DFT results

At the transition-state theory on ωB97M-V//r2SCAN+rVV10 level, the reaction C6H4N3* + H* → benzotriazole at a full inhibitor layer of benzotriazole (bound by benzotriazole + OH* → C6H4N3* + H2O; 4.2 per nm²) on a-HfO2 slab with 6.7 surface OH per nm² (1.19 nm² of surface per supercell) (remark: r2SCAN+rVV10 missed its lab check on layers' densities and losses; one patch of a glass that a learned potential made; the loss may only thin the layer) shows a log10 of the net rate per site in s⁻¹, ignoring competing reactions (150 °C) of 2.2, a log10 of the net rate per site in s⁻¹, ignoring competing reactions (250 °C) of 5.0, a log10 of the net rate per site in s⁻¹, ignoring competing reactions (350 °C) of 6.9 and a log10 of the net rate per site in s⁻¹, ignoring competing reactions (450 °C) of 8.2.

According to rev-vdW-DF2//r2SCAN+rVV10, the reaction MoO2Cl2 → MoO2Cl* + Cl* at a full inhibitor layer of 1,2-ethanedithiol (bound by ethanedithiol → C2H5S2* + ½ H2; 3.4 per nm²) on clean TiN(100) surface (1.78 nm² of surface per supercell) (remark: not checked against measurements; from a constrained structure, not a true saddle; the inhibitors move aside, over an unknown barrier; the reference layer relaxed to a lower form) has a transition-state energy (relative to the separated reactants) of -0.83 eV, an activation barrier (from the adsorbed state) of 0.87 eV and a shift of the transition-state energy by the inhibitor (inhibited less uninhibited surface, each at its best site) of 2.42 eV.

According to r2SCAN+rVV10, the reaction Al(iBu)3 → C12H26Al* + H* (by C-H scission; Al(iBu)3 = triisobutylaluminium) at a full inhibitor layer of butanethiol (bound by BuSH → C4H9S* + ½ H2; 5.7 per nm²) on Ru(0001) (clean surface) (1.57 nm² of surface per supercell) (remark: not checked against measurements; from a constrained structure, not a true saddle; the inhibitors move aside, over an unknown barrier) has a transition-state energy (relative to the separated reactants) of 2.87 eV, an activation barrier (from the adsorbed state) of 3.57 eV and a shift of the transition-state energy by the inhibitor (inhibited less uninhibited surface, each at its best site) of 5.62 eV.

At the rev-vdW-DF2//r2SCAN+rVV10 level, bis(ethylcyclopentadienyl)ruthenium adsorbed on a full inhibitor layer of octylphosphonic acid (bound by OctPO3H2 → PC8H18O3* + ½ H2; 5.4 per nm²), less one molecule per cell, on bare Cu(111) (1.48 nm² cell) (remark: not checked against measurements; the reference layer relaxed to a lower form) shows a molecular adsorption energy (negative if bound) of -0.42 eV.

According to transition-state theory on optB88-vdW//r2SCAN+rVV10, Mo(CO)6 adsorbed on hydroxylated α-cristobalite SiO2(101) (4.9 single silanols/nm²) (1.63 nm² of surface per supercell) (remark: not checked against measurements) has a Arrhenius activation energy of molecular desorption (250 °C) of 0.55 eV, a log10 of the rate constant of molecular desorption in s⁻¹ (150 °C) of 10.0, a log10 of the rate constant of molecular desorption in s⁻¹ (250 °C) of 11.3, a log10 of the rate constant of molecular desorption in s⁻¹ (350 °C) of 12.2 and a log10 of the rate constant of molecular desorption in s⁻¹ (450 °C) of 12.7.

According to transition-state theory on r2SCAN+rVV10, the reaction MoOCl4 → MoOCl3* + Cl* on tungsten (110) surface with an ordered (2×1) oxygen adlayer in three-fold hollows at half-monolayer coverage (1.13 nm² periodic slab, gas held at 10 Pa) (remark: this method missed its lab check on sticking probabilities; a structure isn't fully relaxed; includes a rearrangement of the surface; with estimated vibrations) has a Arrhenius activation energy of the reaction from the adsorbed state (250 °C) of 0.07 eV, a log10 of the prefactor of the reaction from the adsorbed state in s⁻¹ (250 °C) of 13.0 and a log10 of the rate constant of the reaction from the adsorbed state in s⁻¹ (250 °C) of 12.4.

According to ωB97M-V//r2SCAN+rVV10, the reaction N-H* + Ru(C6H6)(chd) → N-Ru(chd)(C6H6·H)* (Ru(C6H6)(chd) = (benzene)(1,3-cyclohexadiene)ruthenium) on β-Si3N4(0001) slab carrying 6.0 OH and 6.0 NH surface groups per nm² (1.50 nm² of surface per supercell) (remark: r2SCAN+rVV10 missed its lab check on barriers; a lower path may exist; a structure isn't fully relaxed; other bonds change too; the saddle may be that of another motion; the slab has a lower form) has an activation barrier (from the adsorbed state) of 3.44 eV and a transition-state energy (relative to the separated reactants) of 2.57 eV.